{"formula": "amorphous In-Zn mixed oxide with a molar In-to-Zn ratio of 1:1", "case": "Zn atom (neighbours O at 1.93, 1.95 and 1.97 Å; nearest metal Zn at 2.74 Å; 1.89 Å from the defect) at an O vacancy (charge +1; the missing O was bonded to 1 In and 2 Zn; nearest metals Zn at 1.7 Å, Zn at 1.9 Å, In at 2.1 Å, Zn at 3.4 Å and Zn at 3.5 Å)", "xc": "r²SCAN", "remark": "a learned potential made the glass; this form is never the stable one in HSE06", "s-orbital spin population in the atom's PAW sphere [electrons]": 0.025, "p-projected spin density integrated over the atomic PAW sphere [electrons]": 0.036, "d contribution to the atomic spin moment inside the PAW sphere [electrons]": 0.004}